compound  space group  case  functional  result
HfTiC2O8  I-4m2  at 1.5 GPa  vdW-DF-cx  volume 8.8 Å³/atom
PdNiGeSi  P21/m  +4.5% biaxial strain in the (001) plane, other dimensions held  vdW-DF-cx  density of states within about 0.2 eV of the Fermi level 0.380 states/eV per atom
γ-InSe  R3m  +2% uniaxial strain along [11-20]  PBE+D3(BJ)  energy relative to the unstrained cell 1.827 meV/atom; uniaxial stress, positive in tension 0.997 GPa
SbTaAs₂I₂  No. 187  -  PBE+D3(BJ)  density of states within about 0.2 eV of the Fermi level 0.747 states/eV per atom